Simulation summary

gaseous Ga(C5H6ClO2)3 (C5H6ClO2 has SMILES CC(=O)C(Cl)=C(C)[O-]), from the crystal with space group C2/c, 2 formula units per primitive cell, hypothetical packing copied from the Al analogue | rev-vdW-DF2 | permanent dipole moment 0.37 D | ⟨Ga–O⟩ 1.972 Å
wurtzite GaN (space group P63mc), Si on Ga's site next to a vacancy of Ga, charge -1, spin 1/2, about C1 symmetry, nucleus: Ga with 4 N at 1.92 to 1.96 Å, 1.92 Å from the atom with the most spin, the higher in isotropic coupling's size of 2 such | HSE06 (remark: the isotropic part lacks core polarization) | smallest-magnitude principal value of the ⁶⁹Ga hyperfine tensor -99.9 MHz | intermediate-magnitude principal value of the ⁶⁹Ga hyperfine tensor -103 MHz | largest-magnitude principal value of the ⁶⁹Ga hyperfine tensor -104 MHz
amorphous SiOₓ with x = 1.75 (modelled as Si40O70), reaction Si-O + NH3 → Si-NH2 + H-O of one molecule with one Si-O bond, mean over 3 typical bonds | rev-vdW-DF2 on r²SCAN+rVV10 geometries (remark: barely checked against measurements; the glass is a bond-switching model; probably about 0.2 eV too low, to judge by coupled cluster on molecules; at some sites the attacked bond doesn't fully break) | TS energy (relative to the isolated molecule and bare glass) 1.84 eV
bare W(110) surface versus an amorphous Si3N4 surface with 4.3 NH2 per nm² and 4.3 NH per nm², initial uptake of trichloro(cyclopentadienyl)hafnium after the inhibitor acetylacetone (enol) (100 Pa; a full layer wherever it stays), at 10 Pa precursor | transition-state theory on r²SCAN+rVV10 (no better than guessing on published processes) (remark: this method missed its lab check on sticking probabilities; first steps on ideal surfaces, not a film's selectivity; one patch of a glass that a learned potential made; the limits are for a further step that takes 1 s or no time; the slab has a lower form; this approach missed its lab check on selectivity; uptake on W(110) is rough) | lower estimate of log10 of the relative uptake rate, W(110) vs. Si3N4, at T = 150 °C -21.7 | lower estimate of log10 of the relative uptake rate, W(110) vs. Si3N4, at T = 250 °C -18.2 | lower estimate of log10 of the relative uptake rate, W(110) vs. Si3N4, at T = 350 °C -17.1 | upper bound for the uptake rate on W(110) relative to that on Si3N4, as log10, at 150 °C -19.6 | upper bound for the uptake rate on W(110) relative to that on Si3N4, as log10, at 250 °C -15.9 | upper bound for the uptake rate on W(110) relative to that on Si3N4, as log10, at 350 °C -13.1
the asymmetric 48.9° grain boundary (1 -4 0)/(-10 -2 7) (Σ51) in bcc Nb | r2SCAN (remark: not checked against measurements; may depend on the cell's size) | grain boundary energy 1.22 J/m²
adsorbed tantalum cluster of 5 atoms on single-layer MoS2, lowest-energy isomer identified, without surface reaction | rev-vdW-DF2 (remark: the same calculation in r2SCAN+rVV10 missed its lab check; rests on an intact structure that is metastable against reacting with the surface) | cluster binding energy per atom vs. separated adatoms on the surface (positive = bound) 2.53 eV | E_detach (one atom to an isolated adatom) 3.11 eV | ΔE per atom relative to bulk metal 2.60 eV | binding energy per atom relative to free atoms (positive = bound) 5.66 eV
additional rhodium atom in the amorphous HfO2 matrix, charge state q = 0, lowest-energy site per supercell, averaged over supercells | DD-PBE0 on r²SCAN geometries (remark: not checked against measurements; a learned potential made the glass; the glass settled further in some cells) | solution energy relative to a free Rh atom -2.39 eV
gas-phase reaction VCl3(SH) → VCl3 + SH | PBE0-D3(BJ) (remark: not checked against measurements) | BDE at 298 K 219.4 kJ/mol | reaction entropy change at 298 K, 1 bar 147 J/(mol K)
reaction Ti(CH3CH(CH3)O)4(g) + 3/2 [AlCl3]2(g) + 5/2 H2(g) → Al3Ti(s) + 4 CH3C(CH3)O(g) + 9 HCl(g) | rev-vdW-DF2 (remark: this method missed its lab check, putting depositions too far uphill) | electronic energy of reaction 16.52 eV | reaction free energy at 200 °C with each gas at 1 bar 9.93 eV | reaction free energy at 300 °C with each gas at 1 bar 8.70 eV | reaction free energy at 400 °C with each gas at 1 bar 7.49 eV
wurtzite AlN with Sc on 33.3% of the cation sites, (0001) film at +3% biaxial strain, one quasi-random Al32Sc16N48 cell | LDA (remark: not checked against measurements) | a-axis lattice parameter 3.343 Å | unit-cell edge c 4.645 Å
Bi-for-Ba substitution at the (100) 180° domain wall of tetragonal BaTiO3, a and b fixed to the SrTiO3 lattice, q = +1, defect site (0, 0, 0) in the paraelectric reference cell, 65 Å² of wall per defect | r²SCAN+rVV10 | distance from Bi to its nearest bonded neighbor at the lowest-energy domain-wall site 2.28 Å | Bader charge of Bi at its most stable site at the domain wall 1.96 e | minimum Bi bond length in the lower-energy domain 2.28 Å | q_Bader(Bi) in the preferred domain 1.96 e
ferroelectric o-phase (Pca21) Hf0.5Zr0.5O2 (111) layer between two grounded Ru (0001) contacts, 6 cation planes thick, ordered alloy, hcp Ru strained to fit the film, abrupt single-domain model, polarization counted from cubic fluorite, with 1/2 O added and 1/2 H added for each outermost cation at its top interface, polarized away from the top interface, at the interface that the polarization points away from | r²SCAN+rVV10 (remark: not checked against measurements) | H(film)–Ru(electrode) contacts per unit interface area 6.6 per nm² | closest H(film)···Ru(electrode) contact 1.72 Å | interatomic distance averaged over H(film)···Ru(electrode) contacts 1.91 Å | O(film)–Ru(electrode) contacts per unit interface area 17.7 per nm² | closest O(film)···Ru(electrode) contact 1.99 Å | interatomic distance averaged over O(film)···Ru(electrode) contacts 2.13 Å
gas-phase ion-pair formation e⁻ + TiF4(thf) → TiF4⁻ + THF⁺ + e⁻, thf: tetrahydrofuran | r²SCAN-D4//ωB97X-D3(BJ) (remark: not checked against measurements) | 0 K thermochemical limit for the reaction 8.50 eV
T-phase (P42/nmc) HfO2 (001) film with 4 layers of metal ions and vacuum on both sides, indices defined for lattice constants 3.6, 3.6, 5.2 Å, nothing adsorbed | r²SCAN+rVV10 (remark: not checked against measurements) | parent-crystal ΔE vs. bulk monoclinic (P21/c) 127.8 meV per cation
H interstitial in amorphous Sn-Zn-O (Sn:Zn = 1:2), charge state -1, H bonded to two Zn atoms (1.71 and 1.72 Å), closest O 2.60 Å away from H | r2SCAN (remark: a learned potential made the glass; this method's wavenumbers just missed their lab check) | highest harmonic vibrational frequency of H 1566 1/cm | Q_B(H) -0.45 e
N-doped amorphous In-Ga-O (one N_O, In:Ga = 1:5), n-type limit (E_F at the CBM), ½N2 and ½O2 reservoirs, O site with pre-defect bonds Ga–O 1.91, 2.06, 2.07 Å and In–O 2.33 Å | HSE06 (remark: a learned potential made the glass; not checked against measurements, and a related check on crystals missed; a single hole may be bound too weakly; one site in one model) | formation energy at charge 0 4.95 eV
the reaction SiF4* → SiF3* + F* on Si-terminated MnP-type RhSi(011) (axes b < a < c) | harmonic transition-state theory on rev-vdW-DF2 (remark: this method missed its lab check on barriers) | log10 k_f(200 °C) in s⁻¹ 4.7 | log10 k_f(300 °C) in s⁻¹ 6.0 | log10 k_f(400 °C) in s⁻¹ 6.9 | lg(k_rev/s⁻¹) at 300 °C, site-normalised, unit coverages -2.5 | log10 of the reactive sticking coefficient at 300 °C -7.1
hydrogenated amorphous silicon carbide (SiC:H) with 42% H (modelled as Si40C44H60), one Xe atom, at one cell's bottleneck, in a ring of 14 Si and 11 C atoms, centred 1.14 Å from the nearest atom of the undisturbed glass, closest contact Xe to H 2.35 Å, at the transition state | r²SCAN+rVV10 (remark: the glass is a bond-switching model) | largest harmonic wavenumber of the guest species with the host immobilized 160 1/cm | 2nd highest harmonic normal-mode frequency of the gas species with the glass network fixed 140 1/cm
oxygen interstitial (O_i) in a-InGaZnO4 quenched at a rate of 3 K/ps, at a site where it rests at charge 0 as a peroxide ion, with O bonded to Ga at 1.89 Å, Zn at 2.01 Å, Ga at 2.27 Å, and O bonded to Ga at 1.96 Å, Zn at 2.26 Å | HSE06 (relaxed in HSE06) (remark: a learned potential made the glass; not checked against measurements, and a related check on crystals missed; the RPA puts such levels lower in energy; one site in one model) | charge-state transition level (−2/0) under the CBM 1.00 eV
cristobalite-like GeSe2 (space group I-42d, No. 122), Sn at the Se position | r²SCAN+rVV10 with HSE06 band edges (remark: such peaks were too low in GaN) | E_em (radiative e⁻ capture, initial charge +2) 1.04 eV
HfZrO4 (space group Pc, No. 7), Cu at the Hf position, polar orthorhombic phase, Hf and Zr in alternate (001) planes, charge -1, spin 1, about C1 symmetry, nucleus: Zr with 7 O at 2.04 to 2.28 Å, 3.5 Å from the atom with the most spin | DD-PBE0 on HSE06 geometries (remark: not checked against measurements) | quadrupole interaction constant eQV_zz/h for zirconium-91 -20.7 MHz
2×1 reconstruction of the clean Si(001) surface, reaction SiH3Cl(g) → SiH2Cl* + H* (dissociative adsorption) at neighbouring atoms of two dimers in one row (bare Ge and bare Ge), periodic surface cell, 2.36 nm² | transition-state theory on rev-vdW-DF2//r²SCAN+rVV10 (remark: r2SCAN+rVV10 missed its lab check on barriers; a state with two lone dangling bonds may have a lower, spin-polarized form) | log10[k(800 °C)/s⁻¹], starting from the adsorbed state 9.4 | log10[k(1000 °C)/s⁻¹], starting from the adsorbed state 9.7
electron-induced heterolytic cleavage SiH2(C2H4) → SiH(C2H4)⁺ + H⁻ with isomerization of the cation in the gas phase | B2GP-PLYP-D3(BJ)//ωB97X-D3(BJ) (remark: not checked against measurements) | 0 K thermochemical limit for the reaction 10.06 eV
bare cubic TaN(100), distorted, HfI4 adsorbed, simulation cell cross-section 1.54 nm² | transition-state theory on r²SCAN+rVV10 (remark: not checked against measurements; a structure isn't fully relaxed; the ideal slab's distortion is peculiar to this cell) | Arrhenius parameter E_a of molecular desorption at 250 °C 4.40 eV | log₁₀ of the Arrhenius prefactor for desorption of the intact molecule, in s⁻¹, at 250 °C 18.9 | decadic logarithm of the molecular desorption rate constant in s⁻¹ at 150 °C -33.6 | decadic logarithm of the molecular desorption rate constant in s⁻¹ at 250 °C -23.5 | decadic logarithm of the molecular desorption rate constant in s⁻¹ at 350 °C -16.7 | decadic logarithm of the molecular desorption rate constant in s⁻¹ at 450 °C -11.9
CH2CHCH2 adsorbed on Ir(211) precovered with 3.7 O per nm², 1.09 nm² cell | rev-vdW-DF2 | nearest surface Ir distance from adsorbate C 2.15 Å | maximum C-H bond length within the adsorbate 1.10 Å | d_max(C-C) within the adsorbate 1.46 Å
OH-terminated a-Al2O3 (rearranged) after substitution of F for 0.9 OH per nm², reaction OH(surface) + 1/2 F2(g) → F(surface) + 1/2 O2(g) + 1/2 H2(g), 1.11 nm^2 surface supercell | HSE06//r²SCAN+rVV10 (remark: not checked against measurements; one patch of a glass that a learned potential made) | mean energy change of the reaction on going from zero to this coverage -0.90 eV
porous organosilica glass (SiCOH) with Me/Si = 2/3 (simulation cell: Si27C18O45H54), one H2O molecule, saddle-point configuration at the limiting constriction of one cell, centered 2.4 Å from the nearest atom of the unperturbed glass matrix, minimum contact distance 2.32 Å (H to H) | r²SCAN+rVV10 (remark: the glass is a bond-switching model; one of the path's saddles is unconfirmed, so the barrier may be too low; a lower path may be missing) | largest harmonic wavenumber of the guest species with the host immobilized 3870 1/cm | 2nd highest harmonic normal-mode frequency of the gas species with the glass network fixed 3760 1/cm | 3rd highest harmonic normal-mode frequency of the gas species with the glass network fixed 1610 1/cm | 4th highest harmonic frequency of the guest (host atoms fixed) 210 1/cm | 5th highest harmonic frequency of the guest (host atoms fixed) 180 1/cm | 6th highest harmonic frequency of the guest (host atoms fixed) 170 1/cm
clean Cu(111) vs. amorphous SiO2 with 4.1 OH/nm², initial uptake of bis(cyclopentadienyl)cobalt after the inhibitor butanethiol (100 Pa; a layer with a one-molecule gap in each cell wherever it stays), at 10 Pa precursor | transition-state theory on optB88-vdW//r²SCAN+rVV10 (no better than guessing on published processes) (remark: r2SCAN+rVV10 missed its lab check on sticking probabilities; first steps on ideal surfaces, not a film's selectivity; one patch of a glass that a learned potential made; the slab has a lower form; this approach missed its lab check on selectivity; uptake on Cu(111) is rough) | log10 uptake rate on Cu(111) minus log10 uptake rate on SiO2 at 150 °C -17.7 | log10 uptake rate on Cu(111) minus log10 uptake rate on SiO2 at 250 °C -15.5
electron-impact dissociative attachment of BCl(AsH3) gas forming B(AsH3) and Cl⁻ | CCSD(T)//ωB97X-D3(BJ) (remark: not checked against measurements; the neutral has a lower form) | 0 K thermochemical limit for the reaction 1.50 eV
amorphous oxide of Ga and Zn in the atomic ratio 5:1, O atom (bonded to 2 Ga and 1 Zn at 1.84 to 2.01 Å), no defects, quench #2 | LAK on r²SCAN geometries (remark: such values missed their lab check; a learned potential made the glass) | ¹⁷O QCC (C_Q) 5.35 MHz
monoclinic ZrO2 (space group P21/c), Ti on Zr's site, charge -2, spin 1, about C1 symmetry, nucleus: O with 2 Zr at 1.98 to 2.06 Å and 1 Ti at 2.15 Å, 2.15 Å from the atom with the most spin | r²SCAN on HSE06 geometries (remark: in a test radical the isotropic part was over 25% off the all-electron value) | isotropic ¹⁷O HFCC 1.03 MHz | oxygen-17 anisotropic hyperfine constant b, defined by A∥ = a + 2b 0.30 MHz
isolated system of one neutral nickel atom and one neutral rhodium atom, pair energy minus the sum of the isolated-atom energies, lowest state found | scalar-relativistic CCSD(T) (remark: not checked against measurements) | pair potential V(r) at r = 0.3 Å 8033.7 eV | pair potential V(r) at r = 0.35 Å 5396.8 eV | pair potential V(r) at r = 0.4 Å 3738.4 eV | pair potential V(r) at r = 0.45 Å 2673.9 eV | pair potential V(r) at r = 0.5 Å 1964.9 eV | pair potential V(r) at r = 0.6 Å 1031.4 eV